compound; symmetry; system; method; result
Ag2CuAlSe4; I-4; +3.6% uniaxial strain along [001]; DFT-r2SCAN; "N(E) within ~0.2 eV of E_F 0.751 states/eV per atom; total energy per atom referenced to zero strain 1.897 meV per atom; uniaxial normal stress (compression negative) 0.844 GPa"
MnNi6Zn; P-6m2, #187; under uniaxial strain of -1.2% in the [1-100] direction; PBEsol+DMFT; "maximum PM-phase persistent d-shell moment 3.443 μB; largest instantaneous d-shell moment m_inst 3.623 μB"